Simulation summary

DFT-r2SCAN predicts that an O atom (bonded to 1 In, 1 Ga and 2 Zn; 2.55 Å from the defect) at an O vacancy (charge +2; the missing O was bonded to 2 In and 2 Zn; nearest metals Zn at 2.0 Å, In at 2.2 Å, In at 2.5 Å, Zn at 2.6 Å and Ga at 3.1 Å) in amorphous InGaZnO4 (remark: not checked against measurements; a learned potential made the glass; includes a lasting rearrangement of the glass; without the cell's charged background, about 0.2 eV higher per unit of positive charge; with the core hole its sign may differ) has an initial-state O 1s core-level shift (CLS) from the mean O binding energy in the defect-free film of 0.98 eV and a defect-induced initial-state shift in the O 1s binding energy of the same atom of 0.31 eV.